According to LDA, La3Ge [Pm-3m, No. 221] (remark: doubtful) has a mean Fermi velocity of 3.523 10⁵ m/s.
According to PBEsol, LaInGaSn [Pmmm, No. 47] (remark: doubtful) has a mean Fermi velocity of 5.838 10⁵ m/s.